- CaMg3Au2 (Pmc21): r²SCAN formation energy -0.59 eV/atom
- Ni2TiO4 (Fd-3m): r²SCAN formation energy -2.12 eV/atom
- Ti5VFe4 (P4/mmm): r²SCAN formation energy -0.17 eV/atom
- Fe3Pd13 (Amm2): r²SCAN formation energy -0.13 eV/atom
- Cs2KTa(O2)4 (I-42m): r²SCAN formation energy -1.55 eV/atom
- KBa2As (P-3m1): r²SCAN formation energy -0.82 eV/atom
- CuAl3P2Se2 (P-4m2): r²SCAN formation energy -0.74 eV/atom
- MnNi3Ge2 (P63/mmc): r²SCAN formation energy -0.27 eV/atom
- Cu2NiO3 (I4/mmm): r²SCAN formation energy -0.77 eV/atom
- AcNi2Ge2 (C2/c): r²SCAN formation energy -0.63 eV/atom
- Hf2GeAs3 (P-4m2): r²SCAN formation energy -0.79 eV/atom
- In2F3 (P21/c): r²SCAN+rVV10 formation energy -2.21 eV/atom
- Zr2CoNi (Amm2): r²SCAN formation energy -0.34 eV/atom
- Sr2NiSi (P21/m): r²SCAN formation energy -0.34 eV/atom
- ZrNb3C4 (I4/mmm): r²SCAN formation energy -0.73 eV/atom
- TiV3 (Fm-3m): r²SCAN formation energy 0.01 eV/atom
- NdNiSiN (P4/nmm): PBEsol formation energy -1.15 eV/atom
- SrFeTeO6 (C2): r²SCAN formation energy -1.80 eV/atom
- Th2Mn2C3 (C2/m): r²SCAN formation energy -0.27 eV/atom
- GeSb4Se7 (P-3m1): r²SCAN+rVV10 formation energy -0.26 eV/atom
- SrUO2(SeO3)2 (P-1): HSE06+D3 formation energy -2.12 eV/atom
- Mo2B3 (P63/mmc): r²SCAN formation energy -0.18 eV/atom
- MgZnO2 (P3m1): B3LYP formation energy -2.33 eV/atom
- Li4ZnGa (Cmcm): r²SCAN formation energy -0.21 eV/atom
- Pd5InTe (P4/mmm): r²SCAN formation energy -0.44 eV/atom
- LiV(HAsO4)(AsO4) (Pc): r²SCAN+U formation energy -1.73 eV/atom
- PaHfCo2 (P21/m): r²SCAN formation energy -0.30 eV/atom
- calcium-ferrite-type CaV2O4: r²SCAN formation energy -2.87 eV/atom
- Cd4TeSe2S (I-42m): r²SCAN+rVV10 formation energy -0.68 eV/atom
- antiperovskite Y3SnC: optB86b-vdW formation energy -0.75 eV/atom
- Sc2Ge2O7 (P21/c): r²SCAN formation energy -2.75 eV/atom
- CaPdCd2 (Pnma): r²SCAN formation energy -0.53 eV/atom